First-principles data

We ran r2SCAN+rVV10 on hexagonal BiPd₂Te₂ [P6₃/mmc] and found that its width of hyperbolic range is 0.00 eV and its mean interband ε2 from 800 to 2500 nm is 54.